Calculated properties

r2SCAN meta-GGA gives Sr substituting for Ba (next to 3 O) in Ba6IrO2 (C2/m) (1 in 18) an energy of substitution of 0.02 eV.